Task: estimate the PBEsol result for tetragonal Ta3Ir4Al [#123].
Answer: formation enthalpy -0.71 eV/atom

Q: What does r²SCAN give for hexagonal SrPt2Zn3 [#191]?
A: The formation enthalpy is -0.66 eV/atom.